Calculated properties

Task: estimate the HSE06 on r2SCAN geometries result for an In atom (bonded to 6 O at 2.06 to 2.28 Å) in amorphous In-Ga oxide (In:Ga = 1:2) (defect-free, quenched sample 5) (remark: such values missed their lab check, which had only other elements; a learned potential made the glass).
Answer: quadrupole coupling C_Q of ¹¹⁵In -196 MHz